Calculated properties

Compound; Symmetry; Case; Functional; Remark; Result
Zr3CuAu2Ga3Sn3; P-1; -; MS-PBEl; -; "electronic density of states near the Fermi level (within about 0.4 eV) 0.397 states/eV per atom; ΔE_mix vs. Pmmm ZrAuGaSn and Pmmm ZrCuGaSn 3.294 meV/atom"
monoclinic La3SbBiAs; C2/c, monoclinic; -; WC; -; "electronic density of states near the Fermi level (within about 0.4 eV) 0.218 states/eV per atom; ΔE_mix vs. Immm La3SbAs2 and Immm La3SbBi2 14.23 meV/atom"
HfMoSn2S8; C2/m; +1.5% biaxial strain in the (010) plane; HSE06; -; "electronic density of states near the Fermi level (within about 0.4 eV) 0.204 states/eV per atom; E(ε) − E(0) 2.961 meV/atom; average in-plane normal stress (+ tensile, − compressive) 1.409 GPa"
Sc3RuLi2; P4/mmm; -; r²SCAN; -; "electronic density of states near the Fermi level (within about 0.4 eV) 0.760 states/eV per atom; degree of spin polarisation around EF 17.45 %; highest Γ-point phonon frequency of the simulation cell 328.7 cm-1; max. atomic spin moment ms 0.637 μ_B"
rock-salt ZrC; Fm-3m; -; r2SCAN+rVV10; -; electronic density of states near the Fermi level (within about 0.4 eV) 0.135 states/eV per atom
hexagonal ZrNbN2; P-6, hexagonal; -; TPSS; -; electronic density of states near the Fermi level (within about 0.4 eV) 0.422 states/eV per atom
rhombohedral SnGe2Sb2Te6; R3m, rhombohedral; pressurized to 2 GPa; MS-PBEl; -; electronic density of states near the Fermi level (within about 0.4 eV) 0.263 states/eV per atom
hexagonal Ta3RuV2N6; P-6, hexagonal; -; HSE06; -; electronic density of states near the Fermi level (within about 0.4 eV) 0.397 states/eV per atom
tetragonal ordered MnRu2Al1.5In1.5; I4/mmm, tetragonal; using the Mn2Fe4Al3In3 cell parameters; PBEsol; doubtful: two programs disagree under PBEsol; "electronic density of states near the Fermi level (within about 0.4 eV) 0.885 states/eV per atom; max. atomic spin moment ms 2.685 μ_B"
tetragonal CrRh2Sn; I4/mmm, tetragonal; +1% [110] uniaxial strain; HSE03; -; "electronic density of states near the Fermi level (within about 0.4 eV) 0.379 states/eV per atom; max. atomic spin moment ms 3.522 μ_B; E(ε) − E(0) 1.196 meV/atom; σ (uniaxial, tension positive) 2.332 GPa"
orthorhombic SrMg2Cu2; Fmmm, orthorhombic; -; MS0; -; electronic density of states near the Fermi level (within about 0.4 eV) 0.496 states/eV per atom
orthorhombic HfScRh2Cu2Si4; C222, orthorhombic; -; AM05; -; "electronic density of states near the Fermi level (within about 0.4 eV) 0.517 states/eV per atom; ΔE_mix vs. I-4m2 ScRhCuSi2 and I-4m2 HfRhCuSi2 2.487 meV/atom"
SrCaPt3Cu; R3m; -; r2SCAN+SOC; -; electronic density of states near the Fermi level (within about 0.4 eV) 0.465 states/eV per atom
tetragonal Mn5NiSn2N2; I4/mmm, tetragonal; -; r²SCAN; -; "electronic density of states near the Fermi level (within about 0.4 eV) 0.549 states/eV per atom; degree of spin polarisation around EF -36.40 %; highest Γ-point phonon frequency of the simulation cell 511.4 cm-1; max. atomic spin moment ms 3.322 μ_B"
monoclinic ordered Sn0.5Ge0.5Si4C; Cm, monoclinic; -; r2SCAN-L; -; electronic density of states near the Fermi level (within about 0.4 eV) 0.149 states/eV per atom
tetragonal Ir4Pt; I4/m, tetragonal; -; LDA (VWN); -; electronic density of states near the Fermi level (within about 0.4 eV) 1.075 states/eV per atom